crystal	symmetry	case	functional	Λ_median of heat-carrying phonons [nm]	median velocity of the phonons responsible for heat conduction [km/s]	median phonon scattering time for heat-carrying modes [ps]
Mg2Te2O7	#8	for T = 300 K	DFT (r2SCAN)	16	2.7	5.6
NiCl2O8	#148	for T = 300 K	r2SCAN+rVV10	13	2.8	4.1
arsenopyrite-type RuSbTe	#14	for T = 300 K	DFT (r2SCAN)	87	2.6	33
Sn7Ru3	#229	for T = 300 K	DFT (r2SCAN)	41	2.5	12
Al3Li4Si3O12Cl	#218	for T = 300 K	DFT (r2SCAN)	75	3.7	20
GdCs3Sb2O6	#164	for T = 300 K	DFT (r2SCAN)	35	2.1	18
M′-TaSmO4	-	for T = 300 K	DFT (r2SCAN)	36	2.8	12
pyroxene CoCaGe2O6	-	for T = 600 K	r2SCAN+U	10	3.1	2.9
cubic La2O3	Ia-3	at 600 K	DFT (r2SCAN)	44	2.5	13
Y6TeO12	R-3	at 600 K	DFT (r2SCAN)	19	3.5	5.5
hcp Ni	-	for T = 600 K	DFT (r2SCAN)	5.2	2.7	1.7
HfTi7N8	Fm-3m	at 300 K	DFT (r2SCAN)	67	4.4	18
Zn3GaAlSe6	R3	at 300 K	DFT (r2SCAN)	140	2.1	62
SmCrTeO6	P-31c	at 300 K	r2SCAN+U	32	2.7	11
LiNbO3-type TiNiO3	-	for T = 600 K	r2SCAN+U	17	3.9	3.7
MnCu2GeSe4	#31	for T = 300 K	DFT (r2SCAN)	130	1.9	46